Computed values

[r2SCAN] Cu as an interstitial at the interface of SiO2 on Si(001), abrupt model, 1.69×10¹⁴ per cm² (remark: a nearly equal site gives another shift; includes band bending; an idealized interface; this method failed its lab check): dopant-induced potential step at the SiO2/Si interface (positive when SiO2 bands rise relative to Si) = -0.34 eV
[r2SCAN] substitutional Ga at the SiO2/Si(001) interface, Si site, abrupt interface model, 2D concentration of 1.69×10¹⁴ atoms per cm² (remark: a nearly equal site gives another shift; includes band bending; an idealized interface; this method failed its lab check): dopant-induced potential step at the SiO2/Si interface (positive when SiO2 bands rise relative to Si) = 0.29 eV